Computed values

We ran r²SCAN on Fe$_3$Zn$_4$ (I4/mmm, tetragonal) and found that its net magnetization is 1.15 μ_B/atom.
We ran r²SCAN+rVV10 on Li$_3$AlGeO$_5$ (Pna2$_1$, orthorhombic) and found that its net magnetization is 0.00 μ_B/atom.
When In17NbSe27 (P1) is calculated with r²SCAN+rVV10, the net magnetization is 0.00 μ_B/atom.
We ran r²SCAN+rVV10 on SrNi$_4$As$_2$ (P4$_2$/mnm, tetragonal) and found that its net magnetization is 0.00 μ_B/atom.